Sn3Br2I4 (P-3m1), at p = 2 GPa; SOGGA; calculated band gap: 1.31 eV
Ag3AuHg2O8 (P-1), uniaxial [100] strain of -1%; PBEsol; mean electron mass: 1.20 electron masses
Fe2PdNi5 (Pbam); MACE-MPA-0 (machine-learned potential); bulk modulus: 199 GPa
GeTe2 (I4/mcm); PBEsol; density of states within about 0.2 eV of the Fermi level: 0.298 states/eV per atom